Computed values

m-Hf<sub>0.5</sub>Zr<sub>0.5</sub>O<sub>2</sub> (010) slab in vacuum (P21/c, 6 cation layers), Hf planes alternating with Zr planes, H<sub>2</sub>O coverage: 2 per 27 Å² cell on each face by one-shot HSE06 on r2SCAN+rVV10 orbitals and geometries (remark: not checked against measurements; sensitive to the arrangement of H) → ionization energy shift with respect to the bare film (referenced to the bulk band edge, average of both faces) -2.15 eV
m-ZrO<sub>2</sub> (-111) slab in vacuum (P21/c, 5 cation layers), HCl uptake: 3 per 44 Å² per face by one-shot HSE06 on r2SCAN+rVV10 orbitals and geometries (remark: not checked against measurements; sensitive to the arrangement of H) → ionization energy shift with respect to the bare film (referenced to the bulk band edge, average of both faces) 1.61 eV
polar o-HfO<sub>2</sub> (110) (bulk Pmn2_1, free-standing slab, 5 cation layers), Miller indices referred to a 3.4 × 5.1 × 3.8 Å cell, 1 HF adsorbed per 47 Å² surface cell on each side by one-shot HSE06 on r2SCAN+rVV10 orbitals and geometries (remark: not checked against measurements; sensitive to the arrangement of H) → ionization energy shift with respect to the bare film (referenced to the bulk band edge, average of both faces) 0.50 eV